Simulation summary

Task: estimate the HSE06 result for (V_As + F) near the interface of cation-terminated In₀.₅Ga₀.₅As(001) with overlying Al₂O₃ (7.9 Å below interface 1 on the In₀.₅Ga₀.₅As side, top Al₂O₃/cation-terminated In₀.₅Ga₀.₅As(001) interface) (remark: one site in one model; not checked against measurements).
Answer: defect passivation energy with a reservoir of F₂ molecules and a mid-gap Fermi level in In₀.₅Ga₀.₅As (negative for an exothermic reaction) -3.75 eV and ΔE_r of passivation by HF releasing 1/2 H₂ (ΔE_r < 0 exothermic), E_F = midgap of In₀.₅Ga₀.₅As -0.84 eV

Task: estimate the r2SCAN result for DB_Si (Si2O back-bond configuration) with added F near the HfSiO₄/Si(001) interface (0.6 Å into the silicon from its lower (001) interface with HfSiO₄ (interface 2)) (remark: one site in one model; the site was built around H, so may be tight; a lower structure may be missing; not checked against measurements).
Answer: passivation reaction energy referenced to molecular F₂ (E_F at Si mid-gap, negative = exothermic) -5.24 eV and energy change on passivation by HF, giving off 1/2 H₂, with the Fermi level at the centre of the silicon band gap (negative if energy is released) -2.43 eV

Q: What does r2SCAN give for a complex of one nitrogen vacancy and 2 fluorine atoms near the interface of HfO₂ on GaN(0001) (d = 1.5 Å into GaN, interface 1: Ga-polar GaN(0001)/HfO₂) (remark: one site in one model; the defect moves or rebonds away from this site; includes a wider rearrangement of the stack; not checked against measurements)?
A: The defect passivation energy with a reservoir of F₂ molecules and a mid-gap Fermi level in GaN (negative for an exothermic reaction) is -7.27 eV and the passivation reaction energy (negative if exothermic) from 2 HF, releasing H2 (Fermi level at mid-gap of GaN) is -1.64 eV.

Task: estimate the HISS result for oxygen vacancy with 2 incorporated fluorine atoms near the interface of amorphous HfO₂ on amorphous SiO₂ (5.5 Å deep in a-SiO₂, measured from interface 1) (remark: one site in one model; not checked against measurements).
Answer: passivation reaction energy referenced to F₂ molecules, with the Fermi level at mid-gap of amorphous HfO₂ (negative = exothermic) -8.24 eV and ΔE for passivation by 2 HF with H₂ released, negative if exothermic, E_F at mid-gap of a-HfO₂ -2.16 eV

Task: estimate the HSE06 result for an O vacancy with added F near the interface of amorphous La2O3 on amorphous SiO2 (0.5 Å into the amorphous La2O3 from interface 1) (remark: one site in one model; not checked against measurements).
Answer: passivation reaction energy referenced to F₂ molecules, with the Fermi level at mid-gap of amorphous La₂O₃ (negative = exothermic) -5.72 eV and ΔE_pass for HF → passivated defect + 1/2 H₂, E_F at midgap of a-La₂O₃ (negative = exothermic) -2.81 eV